DFT results

GaInAsBi (R3m, #160) by PW91 (remark: without LO-TO splitting) → maximum zone-center phonon frequency (no LO-TO splitting) 220 cm-1
PbPtAs2 (R3m), at 4 GPa by LDA (VWN) → D(E) averaged from about 0.2 eV below to about 0.2 eV above E_F 0.455 states/eV per atom, mean carrier speed at the Fermi energy 5.945 10⁵ m/s
ScAl₅N₆ (P3m1, #156) by DFT-LDA (remark: doubtful: it includes the strain energy of another functional's geometry) → ΔE_f -1.69 eV/atom
Si₂AsP, two-dimensional structure by DFT-LDA (remark: doubtful) → EA 4.22 eV
FeBr₂, two-dimensional structure, +3% equibiaxial in-plane strain by DFT (PBEsol) → magnetic moment per atom 1.33 μ_B/atom
CSi₂ (Cm, #8) by DFT (r2SCAN) (remark: doubtful: it includes the strain energy of another functional's geometry) → ΔE_f 0.21 eV/atom
alpha-PbO2-type SnO₂, ε_biax = +1% in the (010) plane by DFT-LDA → strain energy 2.328 meV/atom, mean in-plane stress (negative in compression) 3.092 GPa
SnSi₃Ge₄ (P4̄m2, #115) by DFT (PBEsol) → calculated E_g^dir 0.254 eV